acetic acid adsorbed on hydroxylated anatase TiO2(001), with 4.7 terminal OH per nm² (coverage 0.78 per nm², intact) was studied in r²SCAN+rVV10 (remark: the real surface's reconstruction is left out), where its deformation energy of the substrate equals 0.24 eV, its energy cost of distorting the adsorbate from its free geometry to its adsorbed geometry equals 0.09 eV, its interaction energy of the strained adsorbate and surface in the distortion/interaction analysis equals -1.20 eV and its nonlocal dispersion contribution to the adsorption energy equals -0.17 eV. wurtzite Zn₀.₆₇Mg₀.₃₃O doped with Ga (12.5% of cation sites), charge-compensated by cation vacancies (6.25% of cation sites) (relaxed lattice parameters and positions (zero stress), one Zn₂₃Mg₁₆Ga₆O₄₈ SQS, no configurational averaging) was studied in r²SCAN+rVV10, where its Zn effective coordination number equals 3.9, its mean bond length around Zn equals 1.967 angstrom, its Mg effective coordination number equals 4.0, its mean bond length around Mg equals 1.960 angstrom, its Ga effective coordination number equals 4.0 and its mean bond length around Ga equals 1.860 angstrom. Within DFT (r2SCAN), an O atom (bonded to 2 In and 1 Zn; to 2 In and 2 Zn without the defect; 3.03 Å from the defect) at an O vacancy holding one H (charge -1; as H on metal; the missing O was bonded to 1 In, 1 Ga and 2 Zn; nearest metals Zn at 1.8 Å, In at 2.0 Å, Ga at 2.2 Å, Zn at 2.3 Å and In at 3.4 Å) in InGaZnO₄ quenched into the amorphous state at 270 K ps⁻¹ (remark: not checked against measurements; a learned potential made the glass; it may ionize in a larger cell; metals trap two of the electrons, and in HSE06 such forms are almost never as stable as charge +1; includes a lasting rearrangement of the glass; without the cell's charged background, about 0.2 eV higher per unit of positive charge; with the core hole its sign may differ) is found to have an initial-state chemical shift of the O 1s binding energy from its mean in the defect-free film of -0.93 eV and an initial-state contribution to the O 1s binding energy shift, referenced to the same atom with no defect present of -0.55 eV. the reaction SiHI2* → SiI2* + H* on Co/Si-terminated CoSi(100) was studied in harmonic transition-state theory on RPBE//rev-vdW-DF2, where its log10 of the forward rate constant in s⁻¹ at 200 °C equals 12.9, its log10 of the forward rate constant in s⁻¹ at 300 °C equals 12.9, its log10 of the forward rate constant in s⁻¹ at 400 °C equals 13.0 and its log10 kb (s⁻¹ per site, unit coverages) at 300 °C equals 12.5. Ti2Ni2In in P42/mnm (r2SCAN structure) was studied in PBEsol + Boltzmann transport with a constant mean free path (remark: the same calculation in r2SCAN missed its lab check; so anisotropic that a polycrystal's value can lie far from the mean), where its apparent carrier density 1/(e·abs(⟨RH⟩)) at 295 K equals 1.21 ×10²² cm⁻³ and its Hall mobility μH at 295 K per nanometer of mean free path equals 3.22 cm² V⁻¹ s⁻¹. the reaction 4 RuCp2(g) + 26 Al(CH3)2Cl(g) → Ru4Al13(s) + 13 Al(CH3)Cl2(g) + 20 C2H2(g) + 39 CH3(g) was studied in ωB97M-V with measured sublimation enthalpies and rev-vdW-DF2's formation energy of the solid (remark: this method missed its lab check), where its 298 K reaction enthalpy equals 101.46 eV. Within harmonic transition-state theory on r²SCAN+rVV10//rev-vdW-DF2, the carbon-depositing step CHCH(C)O* → CHCHO* + C* on the (211) face of rhodium (remark: the same calculation in rev-vdW-DF2 missed its lab check on barriers; the slab's lower magnetic state isn't used) is found to have a log10 of the forward rate constant in s⁻¹ at 200 °C of 9.1, a log10 of the forward rate constant in s⁻¹ at 300 °C of 9.9, a log10 of the forward rate constant in s⁻¹ at 400 °C of 10.4 and a log10 kb (s⁻¹ per site, unit coverages) at 300 °C of 0.1. An added W atom (bonded to 5 O at 1.81 to 1.97 Å; 2.3 Å into the amorphous InGa3Zn2O8 from the interface) at W on Ga's site with added H (charge +3; spin moment 1 μB; 2.7 Å into the amorphous InGa3Zn2O8 from the interface) in a stack of amorphous Al2O3 on amorphous InGa3Zn2O8 was studied in hybrid DFT (HSE06) (remark: one small model of the interface; includes a wider rearrangement of the stack; a lower structure may be missing), where its ground-state intrinsic atomic orbital (IAO) charge on the tungsten atom equals 1.82 e.